Computed values

## clean Co(0001) vs. amorphous SiO2 with 4.1 OH/nm², initial uptake of Hf(NO3)4 with no inhibitor, under 10 Pa of precursor
transition-state theory on rev-vdW-DF2//r²SCAN+rVV10 (no better than guessing on published processes) results
remark: this method missed its lab check on sticking probabilities; first steps on ideal surfaces, not a film's selectivity; one patch of a glass that a learned potential made; the slab has a lower form; this approach missed its lab check on selectivity; uptake on Co(0001) may be too high
log10 of the ratio of the uptake rate on Co(0001) to that on SiO2 at 150 °C: 4.7
log10 of the ratio of the uptake rate on Co(0001) to that on SiO2 at 250 °C: 5.0
log10 of the ratio of the uptake rate on Co(0001) to that on SiO2 at 350 °C: 5.2